Simulation summary

NbS<sub>2</sub>, nanosheet, biaxial in-plane strain ε = +2%
functional: DFT (PBEsol)
remark: without LO-TO splitting
ω<sub>max</sub>(Γ): 375 cm^-1

LuScTa<sub>2</sub>O<sub>8</sub> (space group P2)
functional: DFT (PBE)
calculated VBM–CBM gap: 4.16 eV